crystal	system	method	remark	electron barrier (interface that the polarization points away from) [eV]	electron barrier (interface that the polarization points toward) [eV]	hole barrier (interface that the polarization points away from) [eV]	hole barrier (interface that the polarization points toward) [eV]
Pca2_1 Hf0.5Zr0.5O2(001) ferroelectric capacitor with RuAl(110) top and bottom electrodes in short circuit	8 cation planes thick, ordered alloy, CsCl-type RuAl strained to fit the film, abrupt single-domain model, polarization counted from cubic fluorite, with 1/2 O removed for each outermost cation at its top interface, polarized away from the top interface	TASK on r2SCAN+rVV10 geometries	the same calculation in HSE06 missed its lab check	1.76	2.14	3.59	3.21
w-GaN(0001) capacitor with NbO2-terminated SrNbO3(001) electrodes under short-circuit boundary conditions	thickness 8 cation planes, cubic perovskite SrNbO3 lattice-matched to the film, single-domain	PBEsol on r2SCAN+rVV10 geometries	the same calculation in HSE06 missed its lab check; an interface reacted; sensitive to the k-mesh; in GaN, electron barriers came out too high and hole barriers too low	0.56	0.76	1.35	1.15
(001)-oriented polar orthorhombic Hf0.5Zr0.5O2 (space group Pca2_1) between short-circuited oxygen-terminated RuO2(100) electrodes	8 cation planes thick, ordered alloy, rutile RuO2 strained to fit the film, abrupt single-domain model, polarization counted from cubic fluorite, with 1/2 O removed and 1/2 F added for each outermost cation at its top interface, polarized toward the top interface	spin-polarized r2SCAN+rVV10 on geometries relaxed without spin	the same calculation in HSE06 missed its lab check; an electrode reconstructed	3.60	2.10	1.00	2.49
a shorted capacitor of wurtzite Ga0.67Sc0.33N (0001) between B-ended TiB2(0001) electrodes	8 cation planes thick, ordered alloy with zigzag chains of the rarer cation, AlB2-type TiB2 strained to fit the film, single domain	LDA on r2SCAN+rVV10 geometries	the same calculation in HSE06 missed its lab check; the electrode is strained by up to 5.3%; an electrode reconstructed; an interface reacted	1.47	2.32	1.60	0.75